Computed values

optB88-vdW//rev-vdW-DF2 run on amidine formation on Ru(10-11) via Me-amd(ad) + N2H4(ad) → HMe-amd(ad) + NH2NH(ad), HMe-amd: N,N'-dimethylacetamidine, Me-amd: N,N'-dimethylacetamidinate (remark: the same calculation in rev-vdW-DF2 missed its lab check) finished: reaction barrier referenced to the separately adsorbed reactants = 0.69 eV